{"formula": "Si₂N₂O", "sg": "Cmc2₁", "case": "+3% uniaxial strain along [010]", "xc": "GGA-PBE", "remark": "without LO-TO splitting", "top zone-centre optical mode [1/cm]": 1047}
{"formula": "B2 CoAl", "sg": "Pm3̄m", "case": "+4.5% uniaxial strain along [111], other dimensions held", "xc": "GGA-PBEsol", "electronic density of states near the Fermi level (within about 0.2 eV) [states/eV per atom]": 0.464, "average Fermi velocity [10⁵ m/s]": 3.035, "E(ε) − E(0) [meV per atom]": 24.58, "uniaxial stress σ (positive in tension) [GPa]": 14.60}
{"formula": "Mg2CdZnO4", "sg": "Pm", "case": "+0.8% biaxial strain in the (001) plane", "xc": "GGA-PBE", "unit-cell edge length a [Å]": 5.433, "b-axis lattice constant [Å]": 3.387, "c lattice constant [Å]": 5.844, "ρ_calc [g cm⁻³]": 4.484, "⟨dNN⟩ [Å]": 2.016, "min. Zn–1NN distance [Å]": 1.991}
{"formula": "TiWO₅", "sg": "I4mm", "case": "at 10 GPa", "xc": "GGA-PBE", "unit-cell edge length a [Å]": 5.140, "c lattice constant [Å]": 8.723, "ρ_calc [g cm⁻³]": 4.492, "⟨dNN⟩ [Å]": 1.827, "longest O bond length in the first coordination shell [Å]": 1.863, "relative change in volume ΔV/V0 [%]": -7.387}